DFT results

Compound & Space group & System & Functional & Remark & Result \\
\hline
ordered W$_{0.5}$Mo$_{0.5}$Al$_5$ & P312 & - & r2SCAN & doubtful: it includes the strain energy of another functional's geometry & formation energy -0.23 eV/atom \\
MoS$_4$Ta & Cm & sheet, 2-layer & PBE+D3(BJ) & - & energy of cleavage 0.60 J m-2 \\
Al$_5$As$_6$In & Cm & neutral Al vacancy (site 3 of 5), 36-atom simulation cell & revPBE+D3(BJ) & - & calculated widest gap in the density of states around E$_F$ 1.171 eV; calculated HOMO-LUMO gap 0.000 eV \\
Pt$_3$S$_2$Se$_4$ & P3m1 & neutral S vacancy (site 2 of 2), 36-site supercell, all Δμ = 0 relative to the elemental phases & PBE+D3(BJ) & - & formation energy 2.11 eV \\